We ran HSE06-D3(BJ)//r2SCAN+rVV10 with a ωB97M-V cluster correction on the etch step (*Si)3Si• + SF6(g) → (*Si)3SiF + SF5(g) (the dangling bond taking F from SF6) on mono-F-terminated Si(111), one F per top-layer Si (1.15 nm² cell) (remark: r2SCAN+rVV10 missed its lab check on barriers; semilocal DFT tends to lower or remove radicals' barriers) and found that its activation barrier (from the adsorbed state) is 0.75 eV, its transition-state energy (relative to the separated reactants) is 0.58 eV, its reverse barrier (from the adsorbed products) is 2.03 eV and its overall barrier (largest rise from any state to a later one, desorption included) is 0.75 eV.
We ran r2SCAN+rVV10 on the etch step (*O)Si(CH3)3 + SF4(g) → (*O)SiF(CH3)2 + CH3(SF3)(g) (SF4 replacing CH3) on α-cristobalite SiO$_2$(101) with mixed OSiMe3/OH termination (2.4 and 2.4 nm⁻², respectively) (1.63 nm² cell) (remark: this method missed its lab check on barriers; a lower path may exist) and found that its activation barrier (from the adsorbed state) is 2.12 eV, its transition-state energy (relative to the separated reactants) is 1.78 eV, its reverse barrier (from the adsorbed products) is 4.32 eV and its overall barrier (largest rise from any state to a later one, desorption included) is 2.12 eV.